Calculated properties

NaMnAsO4 (Pnma) was studied in DFT (PBE) (remark: not the ground state), where its magnetic moment equals 0.71 μB/atom.

TiSiO4 (P2) was studied in DFT (PBEsol), where its unit-cell edge length a equals 5.792 Å, its b-axis length equals 5.313 Å, its c-axis lattice parameter equals 9.206 Å, its crystallographic density D_x equals 2.461 g/cc, its ⟨d_NN⟩ equals 1.683 Å and its β (conventional cell) equals 90.14 deg.

A freestanding sheet of Sb was studied in HSE06@PBE, where its calculated smallest valence-to-conduction band gap at the same k-point equals 2.212 eV.

zinc-blende ZnS (F-43m) was studied in B3PW91, where its calculated smallest valence-to-conduction band gap at the same k-point equals 3.321 eV. Measurements on it find a band gap of 3.7 eV (zincblende, 300 K).